hydrogen-terminated germanium (111) with one Ge-H bond per top-layer atom, etch step (*Ge)SiI3 + HCl(g) → *GeH + SiI3Cl(g) (HCl breaking the last Si-Ge back bond), periodic slab with a lateral area of 1.25 nm² by r2SCAN+rVV10 (remark: its k-points omit Γ, so the gap may be too wide) => theoretical gap of the thin slab with its surface states (before the step) 1.49 eV, theoretical gap of the thin slab with its surface states (at the transition state) 0.65 eV, theoretical gap of the thin slab with its surface states (after the step, with any gaseous product gone) 1.49 eV